crystal	symmetry	method	result
hexagonal Zr5FeBi3	#189	r2SCAN	zz component of the Fe electric-field-gradient tensor in its principal axis system -0.90 ×10²¹ V/m²; Fe quadrupolar asymmetry parameter η_Q 0.00
orthorhombic Sr2EuCu2GaO7	#46	r2SCAN+U	zz component of the Sr electric-field-gradient tensor in its principal axis system -3.24 ×10²¹ V/m²; Sr quadrupolar asymmetry parameter η_Q 0.71; magnitude of C_Q(Sr) 23.9 MHz; highest-frequency Sr NQR line 3.82 MHz; zz component of the Cu electric-field-gradient tensor in its principal axis system -10.7 ×10²¹ V/m²; Cu quadrupolar asymmetry parameter η_Q 0.04
tetragonal ZrPd2Au	#139	r2SCAN	zz component of the Zr electric-field-gradient tensor in its principal axis system -2.06 ×10²¹ V/m²; Zr quadrupolar asymmetry parameter η_Q 0.00; magnitude of C_Q(Zr) 8.77 MHz; highest-frequency Zr NQR line 2.63 MHz; zz component of the Pd electric-field-gradient tensor in its principal axis system 1.65 ×10²¹ V/m²; Pd quadrupolar asymmetry parameter η_Q 0.00
tetragonal HfZrCu	#123	r2SCAN	zz component of the Zr electric-field-gradient tensor in its principal axis system -1.46 ×10²¹ V/m²; Zr quadrupolar asymmetry parameter η_Q 0.00; magnitude of C_Q(Zr) 6.23 MHz; highest-frequency Zr NQR line 1.87 MHz
FeTa2Se4	C2/m	r2SCAN	zz component of the Fe electric-field-gradient tensor in its principal axis system 14.3 ×10²¹ V/m²; Fe quadrupolar asymmetry parameter η_Q 0.45; zz component of the Ta electric-field-gradient tensor in its principal axis system 5.10 ×10²¹ V/m²; Ta quadrupolar asymmetry parameter η_Q 0.73; magnitude of C_Q(Ta) 391 MHz; highest-frequency Ta NQR line 79.0 MHz
rhombohedral CoIrTe6	#148	r2SCAN	zz component of the Co electric-field-gradient tensor in its principal axis system -1.11 ×10²¹ V/m²; Co quadrupolar asymmetry parameter η_Q 0.00; magnitude of C_Q(Co) 11.3 MHz; highest-frequency Co NQR line 2.42 MHz; zz component of the Te electric-field-gradient tensor in its principal axis system -19.7 ×10²¹ V/m²; Te quadrupolar asymmetry parameter η_Q 0.94
tetragonal Y2MgFeC	#123	r2SCAN	zz component of the Fe electric-field-gradient tensor in its principal axis system -10.0 ×10²¹ V/m²; Fe quadrupolar asymmetry parameter η_Q 0.00; zz component of the C electric-field-gradient tensor in its principal axis system -2.17 ×10²¹ V/m²; C quadrupolar asymmetry parameter η_Q 0.00
tetragonal RbCeSe4	#125	r2SCAN+rVV10	zz component of the Rb electric-field-gradient tensor in its principal axis system -2.96 ×10²¹ V/m²; Rb quadrupolar asymmetry parameter η_Q 0.00; magnitude of C_Q(Rb) 9.56 MHz; highest-frequency Rb NQR line 4.78 MHz; zz component of the Se electric-field-gradient tensor in its principal axis system 54.2 ×10²¹ V/m²; Se quadrupolar asymmetry parameter η_Q 0.07